Q: What does AM05 give for Bi₂LaO₄Cl (#123) ((001) in-plane biaxial strain of +1%)?
A: The absorption edge at α = 10 μm⁻¹ is 3.403 eV, the spectral reflectance at 589 nm is 20.79 %, the refractive index at 589 nm is 2.674, the extinction coefficient at 589 nm is 0.064, the refractive index at 193 nm is 1.829 and the extinction coefficient at 193 nm is 1.980.

Task: estimate the HSE06 result for CsLiFeS2 (Cmme) (spins parallel).
Answer: theoretical band gap 2.08 eV

Task: estimate the r2SCAN+rVV10 result for CuNCO (#63).
Answer: theoretical direct gap E_g,dir 2.124 eV

Task: estimate the r2SCAN+rVV10 result for W₄ZrSe₁₀ (#164).
Answer: ΔE_f -0.52 eV per atom

Task: estimate the r2SCAN result for MnNbAs (#189) (remark: not the ground state; doubtful).
Answer: C44 90.86 GPa, m_L (most magnetic element) 0.040 Bohr magnetons, ν (Hill average) 0.299, aggregate compressional wave velocity V_P 5.257 km s⁻¹, polycrystalline transverse sound velocity 2.817 km s⁻¹ and Debye characteristic temperature from elastic data 376.3 K

Q: What does HSE06 give for Co2Nb3Ge4 (C2/m) (on the lattice of Co2Hf3Ge4)?
A: The theoretical band gap is 0.00 eV.

Q: What does r2SCAN give for AlGaIn₄N₆ (#143)?
A: The hole effective mass (harmonic mean over directions) is 0.305 m_0.

Q: What does HSE06+D3 give for tetragonal CHN (I4mm) (at 1 GPa)?
A: The atomic volume is 12.3 Å³/atom.

Task: estimate the optB88-vdW result for Ga₃Ir₅ (#65).
Answer: theoretical band gap 0.00 eV

Q: What does LDA give for Sc2Y2GaSb5 (R-3m) (remark: doubtful: it includes the strain energy of another functional's geometry)?
A: The ΔE_f is -0.77 eV per atom.

Task: estimate the PBEsol+DMFT result for Pt₅Mn₃ (#123) (remark: not the ground state).
Answer: theoretical band gap 0.00 eV

Q: What does PBEsol give for LuLiCl₄ (#88)?
A: The conduction-band effective mass is 1.62 m_0.

Q: What does PBEsol+D3 give for Rb2HgSe2 (C2/m)?
A: The theoretical band gap is 1.45 eV.

Task: estimate the vdW-DF2 result for CoCu₂Sc (#123).
Answer: ΔE_f -0.21 eV per atom

Q: What does r2SCAN give for CaTaNO2 (Imma)?
A: The atomic volume is 12.9 Å³/atom.

Task: estimate the PET-OMat-S (machine-learned potential) result for CuYSrS₂Se (#63).
Answer: minimum optical phonon frequency ω_min at the Γ point (imaginary modes negative) 32.35 cm-1